First-principles data

Formula; Case; Method; Remark; Result
rebonded SB steps on clean Si(001)-(2×1); reaction AsH3(g) → AsH2* + H* (dissociative adsorption) at the two atoms of the upper terrace's last dimer (bare Si and bare Si), cell cross-section 4.73 nm² parallel to the surface; transition-state theory on RPBE//r2SCAN+rVV10; "r2SCAN+rVV10 missed its lab check on barriers; the steps were kept buckled, though a level form with spins is lower in some methods"; log10 of the rate constant of crossing the barrier in s⁻¹ (from the adsorbed state, 800 °C) 10.7
otherwise bare Si(001)-(2×1); "reaction PH2* → PH* + H* (decomposition of an adsorbed fragment; the group's H moves to a surface Si atom that is two bonds from its site, and its P atom bonds to a surface Si atom that is two bonds from its site) at the two atoms of one dimer (Si-PH2 and Ge-H), cell cross-section 2.36 nm² parallel to the surface"; transition-state theory on RPBE//r2SCAN+rVV10; "r2SCAN+rVV10 missed its lab check on barriers; a bare dimer is flat rather than buckled in some state; a spin crossing wasn't calculated; its electronic state is in doubt"; "log10 of the rate constant of crossing the barrier in s⁻¹ (400 °C) 3.8; log10 of the rate constant of crossing the barrier in s⁻¹ (600 °C) 5.9; log10 of the rate constant of crossing the barrier in s⁻¹ (800 °C) 7.2; log10 of the rate constant of crossing the barrier in s⁻¹ (1000 °C) 8.1"
(010)-oriented β-Ga2O3 with a hydroxylated surface, 5.8 terminal and 5.8 bridge-bonded OH per nm²; reaction O-H* + ZnCl2 → O-ZnCl* + HCl (first ligand exchange), cell cross-section 1.37 nm² parallel to the surface; transition-state theory on ωB97M-V//r2SCAN+rVV10; "r2SCAN+rVV10 missed its lab check on barriers; a higher saddle may lie on the way; a lower path may exist; the saddle covers only a later part of the step"; "log10 of the rate constant of crossing the barrier in s⁻¹ (from the start of the path, 100 °C) -1.3; log10 of the rate constant of crossing the barrier in s⁻¹ (from the start of the path, 200 °C) 1.8; log10 of the rate constant of crossing the barrier in s⁻¹ (from the start of the path, 300 °C) 3.8; log10 of the rate constant of crossing the barrier in s⁻¹ (from the start of the path, 400 °C) 5.2"
amorphous SiO2 with 4.1 OH/nm²; "reaction O-H* + O-Si(OEt)3* → (O)2Si(OEt)2* + EtOH (later ligand exchange; following O-H* + Si(OEt)4 → O-Si(OEt)3* + EtOH; the grafted Si is bonded to one O of the surface), cell cross-section 1.45 nm² parallel to the surface"; transition-state theory on ωB97M-V//r2SCAN+rVV10; "r2SCAN+rVV10 missed its lab check on barriers; one patch of a glass that a learned potential made"; "log10 of the rate constant of crossing the barrier in s⁻¹ (100 °C) -4.8; log10 of the rate constant of crossing the barrier in s⁻¹ (200 °C) -1.3; log10 of the rate constant of crossing the barrier in s⁻¹ (300 °C) 0.9; log10 of the rate constant of crossing the barrier in s⁻¹ (400 °C) 2.5"
otherwise H-covered Ge(001)-2×1 under −1.5% in-plane strain; reaction Cl* + H* → HCl(g) (recombinative desorption) with one atom from each of two neighbouring top atoms that aren't dimerised (GeH-Cl and GeH-H), cell cross-section 2.48 nm² parallel to the surface; transition-state theory on r2SCAN+rVV10; "this method missed its lab check on barriers; a lower path may exist"; "log10 of the rate constant of crossing the barrier in s⁻¹ (300 °C) -2.9; log10 of the rate constant of crossing the barrier in s⁻¹ (400 °C) -0.5; log10 of the rate constant of crossing the barrier in s⁻¹ (500 °C) 1.3"
β-Si3N4 (0001) slab with 6.0 surface NH2 and 6.0 surface NH per square nanometer; "etch step (*N)2SiF2 + HF(g) + NH3(g) → (*N)SiF3 + *NH + NH3(g) (HF breaking the Si-N back bond, with NH3 as the proton's relay; once the site has reacted with 1 HF; the site also has a dative bond to *NH2), simulation cell with a 1.50 nm² cross-section parallel to the surface"; transition-state theory on RPBE//r2SCAN+rVV10; r2SCAN+rVV10 missed its lab check on barriers; "log10 of the rate constant of crossing the barrier in s⁻¹ (from the adsorbed state, 25 °C) -22.7; log10 of the rate constant of crossing the barrier in s⁻¹ (from the adsorbed state, 250 °C) -7.7; log10 of the rate constant of crossing the barrier in s⁻¹ (from the adsorbed state, 600 °C) 0.3"
4H-SiC(0001), with one OH on each top Si atom; etch step (*C)3Si(OH) + HF(g) + H2O(g) → (*C)3SiF + H2O(g) + H2O(g) (HF replacing OH, with H2O as the proton's relay), 0.98 nm² cell; transition-state theory on HSE06-D3(BJ)//r2SCAN+rVV10 with a CCSD(T) cluster correction; "r2SCAN+rVV10 missed its lab check on barriers; on the hexagonally stacked one of this polytype's two terraces"; "log10 of the rate constant of crossing the barrier in s⁻¹ (from the adsorbed state, 25 °C) -17.7; log10 of the rate constant of crossing the barrier in s⁻¹ (from the adsorbed state, 250 °C) -5.5; log10 of the rate constant of crossing the barrier in s⁻¹ (from the adsorbed state, 600 °C) 0.8"
clean (10-10) surface of GaN; "reaction NH3(g) → NH2* + H* (dissociative adsorption; NH2 goes to the Ga atom and H to the N atom) at two top atoms that surface each other across a trough (bare Ga and bare N), cell cross-section 1.32 nm² parallel to the surface"; transition-state theory on r2SCAN+rVV10; this method missed its lab check on barriers; log10 of the rate constant of crossing the barrier in s⁻¹ (from the adsorbed state, 700 °C) 12.4
Mo(110) with 3.6×10¹⁴ F/cm² on its terrace; etch step *MoO2 + *F → MoO2F(g) (the Mo is an adatom, and takes F from the terrace), simulation cell with a 1.12 nm² cross-section parallel to the surface; transition-state theory on rev-vdW-DF2//r2SCAN+rVV10; "not checked against measurements; a higher saddle may lie on the way; the products lie above the transition state"; "log10 of the rate constant of crossing the barrier in s⁻¹ (25 °C) -4.3; log10 of the rate constant of crossing the barrier in s⁻¹ (250 °C) 3.1; log10 of the rate constant of crossing the barrier in s⁻¹ (600 °C) 7.0"
hydroxylated HfO2 (monoclinic) (-111), 2.3 terminal + 2.3 bridging OH/nm^2; "reaction O-Hf(NMe2)3* → O-HfH(NMe2)2* + MeN=CH2 (β-hydride elimination; following O-H* + Hf(NMe2)4 → O-Hf(NMe2)3* + HNMe2; the grafted Hf is bonded to two O of the surface), cell cross-section 1.31 nm² parallel to the surface"; transition-state theory on ωB97M-V//r2SCAN+rVV10; "not checked against measurements; the products lie above the transition state; the saddle may be that of another motion"; "log10 of the rate constant of crossing the barrier in s⁻¹ (100 °C) -11.6; log10 of the rate constant of crossing the barrier in s⁻¹ (200 °C) -6.5; log10 of the rate constant of crossing the barrier in s⁻¹ (300 °C) -3.2; log10 of the rate constant of crossing the barrier in s⁻¹ (400 °C) -0.9"
Rh(111) surface, no adsorbates or surface termination groups; "reaction OMe* + H* → MeOH (ligand's removal by adsorbed hydrogen; following MeOH → OMe* + H*), cell cross-section 0.99 nm² parallel to the surface"; transition-state theory on rev-vdW-DF2//r2SCAN+rVV10; "not checked against measurements; its electronic state is in doubt; r2SCAN+rVV10's magnetism here may be an artefact"; "log10 of the rate constant of crossing the barrier in s⁻¹ (100 °C) 1.4; log10 of the rate constant of crossing the barrier in s⁻¹ (200 °C) 3.9; log10 of the rate constant of crossing the barrier in s⁻¹ (300 °C) 5.6; log10 of the rate constant of crossing the barrier in s⁻¹ (400 °C) 6.8"